DFT results

Calculations on rhombohedral Fe3Cd2Si [#166] ((0001) plane strained biaxially by +1.6%) with LDA (remark: doubtful) yield a strain energy per atom of 5.613 meV per atom.
With AM05, we obtain for rhombohedral Al4Cu [#166] a cell volume per atom of 15.0 Å^3/atom.
With r2SCAN+D3(BJ), we obtain for 3R-WS2 (+2.25% shear, axes [11-20] and [0001]) a strain energy per atom of 0.462 meV per atom and a shear component of the stress tensor of 0.366 GPa.
With HISS, we obtain for monoclinic Hf2SrBa3S8 [#5] (remark: doubtful) an electron effective mass of 2.41 m_e.
With r2SCAN+SOC, we obtain for monoclinic TiHf2S3Se2Te [#8] a calculated bandgap energy of 0.00 eV.
With r2SCAN+D3(BJ)-ATM, we obtain for rhombohedral InCu2 [#160] a ħω_p (directional average) of 7.968 eV, a basal-plane Drude plasma energy ħω_p of 7.767 eV, an unscreened plasma frequency along c of 8.354 eV, a directionally averaged resistivity–mean free path product of 9.015 10⁻¹⁶ Ω m², a basal-plane ρλ of 9.136 10⁻¹⁶ Ω m² and a c-axis resistivity scaling figure of merit (ρ0λ) of 8.784 10⁻¹⁶ Ω m².
Calculations on tetragonal YInSc2N4 [#99] with PBEsol yield an elastic Debye temperature θD of 643.9 K.
Calculations on CsO3I [R3m] with PBEsol yield an elastic stiffness coefficient c44 of 14.15 GPa, a νH of 0.243, a polycrystalline longitudinal sound velocity of 2.885 km s⁻¹, a polycrystalline transverse sound velocity of 1.680 km s⁻¹ and an elastic Debye temperature θD of 206.0 K.
Calculations on tetragonal Au8TiZr [#83] with r2SCAN yield a cell volume per atom of 17.5 Å^3/atom.
Calculations on tetragonal CaCsRbH4 [#107] with G0W0+BSE yield an electron–hole binding energy of the lowest direct excitonic state of 0.979 eV, an energy of the first bright exciton of 5.016 eV and a n_BSE(589 nm) of 1.735.
With PBEsol, we obtain for rhombohedral ZnSiS3 [#148] (remark: without LO-TO splitting) a top zone-centre optical mode of 482 cm-1.
With B3LYP, we obtain for orthorhombic CuC2N3 [#63] a calculated Eg^dir of 4.448 eV.
With PET-OMAD-S (machine-learned potential), we obtain for In3GaAl2Sb6 [Pmm2] a cell volume per atom of 31.7 Å^3/atom.
Calculations on rhombohedral RhMo4 [#166] with MACE-MPA-0 (machine-learned potential) yield an elastic stiffness coefficient c44 of 70.76 GPa, a νH of 0.374, a polycrystalline longitudinal sound velocity of 5.946 km s⁻¹, a polycrystalline transverse sound velocity of 2.665 km s⁻¹ and an elastic Debye temperature θD of 360.2 K.
Calculations on trigonal Al3InN4 [#156] with PET-MAD-S 1.6+D3(BJ) (machine-learned potential) yield a cell volume per atom of 11.5 Å^3/atom.
With r2SCAN, we obtain for RhCo2Al3 [P4/mmm] a cell volume per atom of 12.0 Å^3/atom.